{"compound": "(101) face of alpha-cristobalite SiO2 carrying 4.9 hydroxyls per square nanometre as single silanols", "system": "O atom (in Cl3HOV; bonded to H and V; donating an H bond to O) of the adsorbed product of the step O-H* + VOCl3 → O-VCl3(OH)*, adsorbed at an areal density of 0.61/nm²", "method": "r2SCAN+rVV10", "remark": "the product may have lower forms", "r(O-H) [Å]": 1.03, "r(O-V) [Å]": 1.68, "length of the hydrogen bond donated to oxygen, measured between H and the acceptor [Å]": 1.51, "z coordinate relative to the highest non-hydrogen atom of the slab without adsorbate [Å]": 1.4}
{"compound": "clean NiSi(010) surface (indexed in Pnma with b as the shortest axis)", "system": "O atom (bonded to H and C, and to Si of the surface) of intact adsorbed tBuOH, adsorbed at an areal density of 0.89/nm²", "method": "r2SCAN+rVV10", "remark": "the thin slab distorts; the surface is metastable, as it has a lower form", "r(O-H) [Å]": 1.00, "r(O-C) [Å]": 1.52, "bond length between adsorbate O and surface Si [Å]": 1.83, "z coordinate relative to the highest non-hydrogen atom of the slab without adsorbate [Å]": 1.6}
{"compound": "Si(100)-(2×1) slab with one OH at the same end of every dimer in a row and one H at the opposite end", "system": "O atom (in a molecule with no bond to the surface; bonded to H and C; donating an H bond to O) of intact adsorbed CF3COOH, adsorbed at an areal density of 0.85/nm²", "method": "r2SCAN+rVV10", "remark": "the surface is metastable, as it has a lower form; at best metastable, as a reacted form is lower", "r(O-H) [Å]": 1.02, "r(O-C) [Å]": 1.30, "length of the hydrogen bond donated to oxygen, measured between H and the acceptor [Å]": 1.56, "z coordinate relative to the highest non-hydrogen atom of the slab without adsorbate [Å]": 1.6}
{"compound": "bare monoclinic HfO2(-111)", "system": "O atom (bonded to H and O, and to Hf of the surface; donating an H bond to O) of intact adsorbed H2O2, coverage 0.76 per nm²", "method": "r2SCAN+rVV10", "remark": "at best metastable, as a reacted form is lower", "r(O-H) [Å]": 1.11, "bond distance R(O–O) [Å]": 1.45, "bond length between adsorbate O and surface Hf [Å]": 2.22, "length of the hydrogen bond donated to oxygen, measured between H and the acceptor [Å]": 1.37, "z coordinate relative to the highest non-hydrogen atom of the slab without adsorbate [Å]": 0.7}
{"compound": "adsorbate-free Ge(100) with buckled Ge-Ge dimers in a p(2×2) arrangement", "system": "O atom (in OH; bonded to H, and to Ge of the surface) of the adsorbed product of the step H2O → OH* + H* (H2O dissociates at a bond to H), adsorbed at an areal density of 0.78/nm²", "method": "r2SCAN+rVV10", "remark": "the product may have lower forms", "r(O-H) [Å]": 0.96, "bond length between adsorbate O and surface Ge [Å]": 1.80, "z coordinate relative to the highest non-hydrogen atom of the slab without adsorbate [Å]": 1.2}
{"compound": "hydroxylated (0001) surface of wurtzite ZnO with 5.6 bridging OH groups per nm²", "system": "surface O atom (bonded to H and Zn, and to In of the adsorbate; donating an H bond to O; 0.6 Å above the adsorbate-free surface's top heavy atom) beside the adsorbed product of the step O-H* + InMe2(dmp) → O-InMe(dmp)* + CH4 (dmp = 3-dimethylaminopropyl), adsorbed at an areal density of 0.92/nm²", "method": "r2SCAN+rVV10", "remark": "the slab has an unscreened polarization field; the product may have lower forms", "r(O-H) [Å]": 0.97, "r(O-Zn) [Å]": 1.97, "surface–adsorbate O–In bond length [Å]": 2.17, "length of the hydrogen bond donated to oxygen, measured between H and the acceptor [Å]": 2.05}
{"compound": "dimerized (100) face of Si0.5Ge0.5, each dimer carrying OH on its silicon atom and H on its germanium atom, with the OH groups zigzagging from side to side along the row", "system": "surface O atom (bonded to H, and to Al of the adsorbate; accepting an H bond from O; 0.9 Å above the adsorbate-free surface's top heavy atom) beside reacted AlEt3 (split into C4H11AlO (with OH from the slab, with no bond to the surface) and C2H5 (on Si)), adsorbed at an areal density of 0.82/nm²", "method": "r2SCAN+rVV10", "remark": "one random arrangement of the alloy; other products may be lower", "r(O-H) [Å]": 0.97, "surface–adsorbate O–Al bond length [Å]": 1.73, "acceptor···H separation in the H bond accepted from O–H [Å]": 1.63}
{"compound": "hydroxylated hexagonal La2O3(0001) (10.0 OH/nm²)", "system": "surface O atom (bonded to H and 2 La, and to Hf of the adsorbate; 0.1 Å below the adsorbate-free surface's top heavy atom) beside the adsorbed product of the step O-Hf(C5H5)(NMe2)2* + H2O → O-Hf(C5H5)(NMe2)(OH)* + HNMe2 (earlier: HfCp(NMe2)3 binds at O-H and loses NMe2 as HNMe2), adsorbed at an areal density of 0.83/nm²", "method": "r2SCAN+rVV10", "remark": "one of several forms of this termination; the surface is metastable, as it has a lower form; the product may have lower forms", "r(O-H) [Å]": 0.97, "shortest O–La bond [Å]": 2.56, "d_max(O–La) [Å]": 2.63, "surface–adsorbate O–Hf bond length [Å]": 2.29}
{"compound": "hydroxyl-covered anatase TiO2(001) with a terminal OH density of 4.7 × 10¹⁴ cm⁻²", "system": "O atom (in C11H19O2Ti; bonded to H and Ti, and to Ti of the surface) of the adsorbed product of the step O-Ti(C5Me5)(OMe)2* + H2O → O-Ti(C5Me5)(OH)(OMe)* + MeOH (earlier: Ti(C5Me5)(OMe)3 binds at O-H and loses OMe as MeOH), adsorbed at an areal density of 0.78/nm²", "method": "r2SCAN+rVV10", "remark": "the real surface's full reconstruction is left out; the product may have lower forms", "r(O-H) [Å]": 0.96, "r(O-Ti) [Å]": 2.00, "bond length between adsorbate O and surface Ti [Å]": 2.05, "z coordinate relative to the highest non-hydrogen atom of the slab without adsorbate [Å]": 0.4}
{"compound": "hydroxylated α-Al2O3(0001) surface with 5.1 terminal and 5.1 bridging OH groups per nm²", "system": "O atom (bonded to H and C; accepting an H bond from O, donating an H bond to O) of intact adsorbed acetic acid, adsorbed at an areal density of 0.73/nm²", "method": "r2SCAN+rVV10", "remark": "a bond of the surface opens", "r(O-H) [Å]": 1.07, "r(O-C) [Å]": 1.29, "acceptor···H separation in the H bond accepted from O–H [Å]": 2.26, "length of the hydrogen bond donated to oxygen, measured between H and the acceptor [Å]": 1.45, "z coordinate relative to the highest non-hydrogen atom of the slab without adsorbate [Å]": 1.1}
{"compound": "amorphous Ta2O5 surface with OH at an areal density of 4.7 nm⁻²", "system": "surface O atom (bonded to H and Ta, and to Ta of the adsorbate; 2.2 Å below the adsorbate-free surface's top heavy atom) beside the adsorbed product of the step O-H* + Ta(NtBu)(NEt2)3 → O-Ta(NtBu)(NEt2)2* + HNEt2, adsorbed at an areal density of 0.79/nm²", "method": "r2SCAN+rVV10", "remark": "one small patch, and a learned potential made the glass; the surface is metastable, as it has a lower form; the product may have lower forms", "r(O-H) [Å]": 0.97, "r(O-Ta) [Å]": 2.10, "surface–adsorbate O–Ta bond length [Å]": 2.16}
{"compound": "surface-hydroxylated m-ZrO2(-111) (4.5 OH_br/nm²)", "system": "surface O atom (bonded to H and Zr, and to Hf of the adsorbate; 0.5 Å above the adsorbate-free surface's top heavy atom) beside intact adsorbed HfF4, adsorbed at an areal density of 0.75/nm²", "method": "r2SCAN+rVV10", "remark": "a bond of the surface opens", "r(O-H) [Å]": 0.96, "r(O-Zr) [Å]": 2.18, "surface–adsorbate O–Hf bond length [Å]": 2.17}
{"compound": "hydroxyl-covered β-Ga2O3(010) slab with 5.8 terminal and 5.8 bridging OH per nm² of surface", "system": "surface O atom (bonded to H and Ga, and to Ti of the adsorbate; 0.3 Å below the adsorbate-free surface's top heavy atom) beside the adsorbed product of the step O-H* + Ti(NMe2)4 → O-Ti(NMe2)3* + HNMe2, adsorbed at an areal density of 0.73/nm²", "method": "r2SCAN+rVV10", "remark": "the product may have lower forms", "r(O-H) [Å]": 0.96, "r(O-Ga) [Å]": 1.90, "surface–adsorbate O–Ti bond length [Å]": 2.10}
{"compound": "hydroxylated MgO(111) (13.1 bridging OH/nm²)", "system": "surface O atom (bonded to H and 3 Mg, and to Zn of the adsorbate; donating an H bond to O; 0.2 Å above the adsorbate-free surface's top heavy atom) beside intact adsorbed ZnEt2, adsorbed at an areal density of 1.09/nm²", "method": "r2SCAN+rVV10", "r(O-H) [Å]": 0.97, "shortest O–Mg bond [Å]": 2.13, "d_max(O–Mg) [Å]": 2.18, "surface–adsorbate O–Zn bond length [Å]": 2.13, "length of the hydrogen bond donated to oxygen, measured between H and the acceptor [Å]": 2.12}